Calculated properties

With PET-OMAD-S (machine-learned potential), we obtain for the (0001) surface of WRu3 (space group P63/mmc) (6.5 Å film) a specific surface energy of 2.84 J m⁻².